Simulation summary

We ran ωB97M-V//ωB97X-D3(BJ) on the gas-phase dissociation MnCp(CO)(PH3)⁺ → MnCp(PH3) + CO⁺ (remark: not checked against measurements; a ground state's spin is unsure) and found that its dissociation energy at 0 K is 9.49 eV.
We ran ωB97M-V//ωB97X-D3(BJ) on the gas-phase dissociation SbCl3(OMe2)⁺ → SbCl3 + Me2O⁺ (remark: not checked against measurements) and found that its dissociation energy at 0 K is 0.81 eV.
When the gas-phase dissociation GaMe3(thf)⁻ (in loosely held pieces) → GaMe2(thf)⁻ (as loosely held pieces) + CH3 (thf: tetrahydrofuran) is calculated with ωB97M-V//ωB97X-D3(BJ) (remark: not checked against measurements; the ion is at best metastable; a dipole-bound anion wouldn't show in this basis), the dissociation energy at 0 K is 2.04 eV.
When the gas-phase dissociation ScH(NEtMe)2⁻ → ScH(NEtMe)⁻ (rearranged) + NEtMe is calculated with ωB97M-V//ωB97X-D3(BJ) (remark: not checked against measurements), the dissociation energy at 0 K is 3.45 eV.
We ran ωB97M-V//ωB97X-D3(BJ) on the gas-phase dissociation LaCl3(PMe3)⁺ → LaCl2(PMe3) + Cl⁺ (remark: not checked against measurements) and found that its dissociation energy at 0 K is 10.44 eV.
We ran ωB97M-V//ωB97X-D3(BJ) on the gas-phase dissociation MnCp(CO)(PF3)⁺ → MnCp(PF3) + CO⁺ (remark: not checked against measurements; a ground state's spin is unsure) and found that its dissociation energy at 0 K is 8.71 eV.
When the gas-phase dissociation PtMe3(NH2)⁻ → PtMe2(NH2) + CH3⁻ is calculated with ωB97M-V//ωB97X-D3(BJ) (remark: not checked against measurements), the dissociation energy at 0 K is 3.49 eV.
We ran ωB97M-V//ωB97X-D3(BJ) on Cr(CO)4(PF3)⁻(g) → Cr(CO)4⁻(g) + PF3(g) (remark: not checked against measurements) and found that its dissociation energy at 0 K is 2.14 eV.